bare TiN(100), O atom (in C11H10Co2O5; bonded to C, and to Ti of the surface; O-C 1.21 Å, O-surface Ti 2.08 Å) of the adsorbed product of the step CCTBA → CO* + C11H10Co2O5* (CCTBA dissociates at its Co-C bond), coverage 0.86 per nm² / r²SCAN ΔSCF on r²SCAN+rVV10 geometries (remark: its lab check passed, but had no case like this; the product may have lower forms) / core-level O 1s binding energy (from the Fermi level, calibrated to one measured line): 532.39 eV
Ti2CN (I41/amd), chromium diffusing by the vacancy mechanism, ordered alloy, substitutional on the Ti site, paired with a Ti vacancy / RPBE on r²SCAN geometries (remark: the same calculation in r2SCAN missed its lab check; diffusion in real samples may be far faster) / activation energy of diffusion with equilibrium vacancies (against bulk Ti): 8.93 eV
amorphous In-Ga-Zn oxide (In:Ga:Zn = 3:2:1), O atom (bonded to 2 In and 2 Zn at 1.91 to 2.28 Å), defect-free, quenched sample 5 / r²SCAN with semicore states (remark: such values missed their lab check; a learned potential made the glass) / quadrupole coupling C_Q of ¹⁷O: 2.94 MHz
the Σ27 (552)[1-10] symmetric tilt grain boundary in bcc Nb / r²SCAN + Landauer transport (remark: this method missed its lab check; may not be converged) / specific resistance: 0.643 fΩ m² / mean electron reflection probability: 54.6 % / Landauer conductance per area: 0.8485 ×10¹⁵ S/m²
Zr_Mo + H adatom pair in a suspended 2H-MoTe2 monolayer / HSE06 (remark: the same atoms are lower as another defect; such sites, shapes and spins missed their lab check) / distance from the H atom to its nearest neighbour, Zr (charge -1): 1.98 Å / Bader charge of the H atom (charge -1): -0.23 e
CH3CH(CH2)NCHCHNCH(CH3)CH3(ads) → CH3CH(CH3)NCHCHNC(CH2)CH3(ads) + H(ads) on Al-terminated NiAl(100) / harmonic transition-state theory on RPBE//rev-vdW-DF2 / log10 of the forward rate constant in s⁻¹ (200 °C): 5.2 / log10 of the forward rate constant in s⁻¹ (300 °C): 6.5 / log10 of the forward rate constant in s⁻¹ (400 °C): 7.5 / log10 of the backward rate constant in s⁻¹ (300 °C, per site at unit coverages): 7.0
gaseous Pd(C11H21N2)2 (C11H21N2 has SMILES CC(=CC(C)=NC(C)C)[N-]C(C)C), from the crystal structure (P-1, Z = 2, primitive cell) / rev-vdW-DF2 / dipole moment: 0.23 D / mean Pd-N bond length: 2.054 Å
Pca2₁ Hf0.5Zr0.5O2 with 12.5% Sc on cation sites, compensated by vacancies on 3.12% of O sites, in-plane lattice fixed to the polar phase's (001) plane at 0% biaxial strain, most stable orientation of this phase, one Hf14Zr14Sc4O62 special quasirandom structure / LDA (remark: not checked against measurements) / energy relative to the polar Pca21 film: 0.0 meV per formula unit
corundum (Al2O3), complex of a germanium substitutional on aluminum and a magnesium substitutional on aluminum, charge +1, spin 1/2, about C1 symmetry, nucleus: Ge with 6 O at 1.86 to 1.95 Å, part of the defect, 4.0 Å from the atom with the most spin / PBEsol on HSE06 geometries (remark: HSE06, which gave the structure, may spread the hole too far; the isotropic part lacks core polarization) / isotropic ⁷³Ge hyperfine coupling a: 0.06 MHz / axial ⁷³Ge hyperfine coupling b (A∥ = a + 2b): -0.02 MHz
gaseous GeHEt, name: ethylhydridogermanium / G0W0@ωB97X-D3(BJ)//ωB97X-D3(BJ) (remark: not checked against measurements) / binding energy of occupied level 8 (counted from the highest, with levels of like energy grouped): 20.5 eV / binding energy of occupied level 9 (counted from the highest, with levels of like energy grouped): 24.2 eV
HF2⁻ attack on a Ti(OH)3-OTi(OH)3 cluster representing TiO2 with Ti–O bond rupture in aqueous medium, plus 2 explicit H2O, etchant conc. 1 M, route beginning with attachment of the incoming group to the metal / r²SCAN-D4/SMD//B3LYP-D4 (remark: this method missed its lab check; includes the metal's uptake of water; the metal may hold too few waters; forms with a further bridge, which can be much lower, were left out) / Gibbs energy of the product complex relative to the separated reactants (25 °C): -30.9 kJ/mol
monoclinic ZrO2, complex of a carbon substitutional on oxygen and a niobium substitutional on zirconium, charge 0, spin 1/2, on the O site with 4 Zr at a mean 2.21 Å, about C1 symmetry, nucleus: O with 3 Zr at 2.14 to 2.27 Å and 1 Nb at 2.33 Å, 2.63 Å from the atom with the most spin / HSE06 (remark: this charge is never the stable one) / principal ¹⁷O hyperfine value (smallest in size): -10.9 MHz / principal ¹⁷O hyperfine value (middle in size): -11.1 MHz / principal ¹⁷O hyperfine value (largest in size): -25.1 MHz / core-polarization part of the isotropic ¹⁷O hyperfine coupling: 3.51 MHz
elementary step CCHC* → CHC* + C* over Rh(111) in the presence of 4.0 preadsorbed C* per nm², lateral cell area: 1.01 nm² / RPBE//rev-vdW-DF2 (remark: not checked against measurements; the layer rearranges into a higher form than its reference, and a lower one may exist) / reaction energy (each species adsorbed separately): 0.65 eV
hydroxylated (0001) surface of wurtzite ZnO with 5.6 bridging OH groups per nm², intact adsorbed HCOOH, adsorbed at a surface density of 0.92 × 10¹⁴ per cm² / r²SCAN on r²SCAN+rVV10 geometries (remark: the slab has an unscreened polarization field; at best metastable, as a reacted form is lower; a bond of the surface opens) / shift of the vacuum level by the adsorbate (relative to the adsorbate-free surface): 1.00 eV
SiCl4* → SiCl3* + Cl* elementary reaction on Si-terminated IrSi ((011) facet, axes b < a < c) with an F precoverage of 5.1 per nm², lateral cell area: 1.57 nm² / RPBE//rev-vdW-DF2 (remark: the barrier may be too high, as the path starts above the reactants' lowest state; the surface itself rearranges; the layer rearranges into a higher form than its reference, and a lower one may exist) / energy of the transition state relative to the gas-phase reactant: 3.02 eV / energy of the transition state less that on the clean surface, both relative to the gas: 1.64 eV
SiH3CH3 adsorbed on the Si-terminated (10-11) surface of hexagonal MoSi2 / detailed balance with unit sticking on optB88-vdW//rev-vdW-DF2 (remark: the same calculation in rev-vdW-DF2 missed its lab check on binding energies) / log10 of the desorption rate constant in s⁻¹ (200 °C): 11.0 / log10 of the desorption rate constant in s⁻¹ (300 °C): 11.6 / log10 of the desorption rate constant in s⁻¹ (400 °C): 11.9
wet-etch step in which HCl in water breaks the Ge-Se bond of the GeSe cluster model GeH2(OH)-SeGeH3, 1 mol dm⁻³ preassociated etchant, 3 further water molecules treated explicitly, direct adduct-free route, not the lowest-lying one located / r²SCAN-D4/SMD//B3LYP-D4 (remark: this method missed its lab check; the vibrations don't confirm a saddle) / Gibbs energy barrier at 25 °C (largest rise from the reactants or any minimum reached first): 59.4 kJ/mol
a-Ga-Zn-O (cation ratio Ga:Zn = 2:1), O atom (neighbours Ga at 1.87 Å (which has 4 O), Ga at 1.87 Å (4 O), Zn at 1.92 Å (4 O); 3.9 Å from the defect) at an O vacancy (charge 0; the missing O was bonded to 3 Ga; nearest metals Ga at 1.4 Å, Ga at 2.2 Å, Ga at 2.8 Å, Zn at 3.3 Å and Ga at 3.3 Å) / r2SCAN (remark: such values missed their lab check; a learned potential made the glass) / quadrupole coupling C_Q of ¹⁷O: 7.04 MHz / field-gradient asymmetry η: 0.39
Mo(PhMe)2 adsorbed on Mo(110) precovered with 9.1 NH per nm², 1.75 nm² cell / optB88-vdW//rev-vdW-DF2 (remark: the same calculation in rev-vdW-DF2 missed its lab check on clean surfaces; the layer has a lower arrangement that the search missed) / adsorption energy (negative if bound): -0.77 eV / change in adsorption energy from the clean surface (positive if weaker): 1.17 eV
amorphous SiBCN with 8% H (modelled as Si28B24N54C8H10), reaction B-C + CH3OH → B-OCH3 + H-C of one molecule with one B-C bond, at one 1.6 Å bond picked as typical, with the attacked B bonded to 2 N and 1 C, and the leaving C to 4 B at angles of 108°, 118° and 119° to the bond / rev-vdW-DF2 on r²SCAN+rVV10 geometries (remark: the same calculation in r2SCAN+rVV10 missed its lab check on reaction energies; the glass is a bond-switching model; this glass's gap and easiest reactions may be those of defects) / reaction energy (from the free gas and the empty glass, negative if favourable): 0.99 eV
Si-decorated Σ7(321)/[-111] STGB in bcc-W, substitutional (W replaced), solute loading 2.66 atoms per nm² / r2SCAN / shortest Si-W distance: 2.50 Å / Bader charge of the Si solute: -0.49 e / expansion normal to the boundary, relative to the clean one: -0.14 Å
vacant Ga site near the interface of pseudomorphic Al0.5Ga0.5N on GaN(0001), 1.0 Å into the Al0.5Ga0.5N from interface 2, the N face, (000-1), of GaN against Al0.5Ga0.5N, at a site bonded to 4 N, Fermi level at the VBM of GaN, against α-Ga / r2SCAN (remark: one site in one model; the defect moves or rebonds away from this site; not checked against measurements) / formation energy (charge +4): 8.41 eV / formation energy (charge +3): 7.82 eV / formation energy (charge +2): 8.11 eV
a-In-Zn-O (cation ratio In:Zn = 2:1), O atom (bonded to 3 In; to 3 In and 1 Zn without the defect; 3.60 Å from the defect) at two interstitial H from a split H2 (charge 0; as one H on metal and a hydroxyl; the metals nearest to either H are Zn at 1.6 Å, Zn at 2.4 Å, In at 2.5 Å, Zn at 2.6 Å and In at 2.7 Å) / HSE06 on r²SCAN geometries (remark: such values missed their lab check; a learned potential made the glass; the sign means little, as η is near 1) / quadrupole coupling C_Q of ¹⁷O: -3.88 MHz
a-In-Zn-O (cation ratio In:Zn = 5:1), O atom (bonded to 4 In at 2.10 to 2.26 Å), quenched, defect-free, sample ID 7 / LAK on r²SCAN geometries (remark: such values missed their lab check; a learned potential made the glass) / quadrupole coupling C_Q of ¹⁷O: 2.48 MHz